Computed values

Crystal; Symmetry; Theory; Remark; Result
D023 TiAl3; -; DFT-r2SCAN; -; "elastic constant (C11) 228 GPa; elastic constant (C12) 74.0 GPa; elastic constant (C13) 52.1 GPa; elastic constant (C33) 231 GPa; elastic constant (C44) 94.8 GPa; elastic constant (C66) 115 GPa"
triclinic C14H30N8O4Pt; P-1; r2SCAN+rVV10; -; "elastic constant (C24) 3.7 GPa; elastic constant (C25) -5.9 GPa; elastic constant (C26) -3.7 GPa; elastic constant (C34) -0.8 GPa; elastic constant (C35) -6.2 GPa; elastic constant (C36) -0.7 GPa"
tetragonal Ba6 H1 O1 Rb2 Sb5; I4/mcm; r2SCAN+rVV10; -; "elastic constant (C11) 56.2 GPa; elastic constant (C12) 14.9 GPa; elastic constant (C13) 17.6 GPa; elastic constant (C33) 39.4 GPa; elastic constant (C44) 18.2 GPa; elastic constant (C66) 15.8 GPa"
orthorhombic Mn2 Te2 Y5; Cmcm; r2SCAN+rVV10; -; "elastic constant (C11) 101 GPa; elastic constant (C12) 35.7 GPa; elastic constant (C13) 37.8 GPa; elastic constant (C22) 101 GPa; elastic constant (C23) 46.8 GPa; elastic constant (C33) 95.9 GPa"
monoclinic Al8 Co1 Fe2; C2/m; DFT-r2SCAN; -; "elastic constant (C44) 80.5 GPa; elastic constant (C55) 60.9 GPa; elastic constant (C66) 56.8 GPa; elastic constant (C15) -6.0 GPa; elastic constant (C25) -20.5 GPa; elastic constant (C35) 13.8 GPa"
hexagonal As2 Sr1 Zr1; P63/mmc; r2SCAN+rVV10; -; "elastic constant (C11) 124 GPa; elastic constant (C12) 45.8 GPa; elastic constant (C13) 50.5 GPa; elastic constant (C33) 126 GPa; elastic constant (C44) 56.5 GPa"
double perovskite Ca2ScOsO6; -; DFT-r2SCAN; -; elastic constant (C46) -0.6 GPa
monoclinic B3 Ca4 O10 Y1; Cm; DFT-r2SCAN; -; "elastic constant (C11) 181 GPa; elastic constant (C12) 70.7 GPa; elastic constant (C13) 84.3 GPa; elastic constant (C22) 184 GPa; elastic constant (C23) 71.1 GPa; elastic constant (C33) 169 GPa"
Rh6CuZn5; Immm; DFT-r2SCAN; -; "elastic constant (C11) 326 GPa; elastic constant (C12) 169 GPa; elastic constant (C13) 98.6 GPa; elastic constant (C22) 255 GPa; elastic constant (C23) 169 GPa; elastic constant (C33) 326 GPa"
tetragonal Mg1 Nb5 O8; P4/m; DFT-r2SCAN; elastically unstable; elastic constant (C16) -14.5 GPa
alpha-BaZrF6; -; DFT-r2SCAN; -; elastic constant (C46) -2.2 GPa
tetragonal Ni1 Ru2 V1; P4/mmm; DFT-r2SCAN; -; "elastic constant (C11) 430 GPa; elastic constant (C12) 178 GPa; elastic constant (C13) 243 GPa; elastic constant (C33) 351 GPa; elastic constant (C44) 202 GPa; elastic constant (C66) 170 GPa"